First-principles data

Within HISS, a regular Si-N bond near the interface of Si3N4 on the polar faces of Al0.25Ga0.75N (1.1 Å into the amorphous Si3N4 from interface 2, the N face, (000-1), of Al0.25Ga0.75N against Si3N4, total charge 0, reaction: among the atoms of Si-N + a free H atom, a step that forms N-H) (remark: one path at one site in one model; an end point may not be fully relaxed; the start is hardly a minimum; not checked against measurements) is found to have an EIS relative to neutral site + free H atom of -0.13 eV.